First-principles data

[HSE06 hybrid DFT] 3C-SiC, point defect Mg_Si, 3C polytype, charge 0, spin 1, about C3v symmetry, nucleus: Si with 4 C at 1.86 to 1.89 Å, 1.86 Å from the atom with the most spin, mean of 6 alike: net spin on the atom (in its Voronoi cell) = 0.005 electrons, net s spin on the atom (in its PAW sphere) = -0.002 electrons, net p spin on the atom (in its PAW sphere) = -0.003 electrons, net d spin on the atom (in its PAW sphere) = 0.008 electrons
[DD-PBE0 on HSE06 geometries] monoclinic HfO2 [P21/c], C on O's site next to Nb on Hf's site, charge -2, spin 1/2, on the O site with 4 Hf at a mean 2.20 Å, about C1 symmetry, nucleus: Nb with 1 C at 1.99 Å and 6 O at 2.10 to 2.36 Å, part of the defect and with the most spin: net spin on the atom (in its Voronoi cell) = 0.744 electrons